orthorhombic B₂C₂Sc (#55); r²SCAN; net spin moment 0.0 μ_B/atom
monoclinic Mg₂O₈Pb₃ (#12); HSEsol; calculated direct gap Eg^dir 1.15 eV; density 7.72 g/cc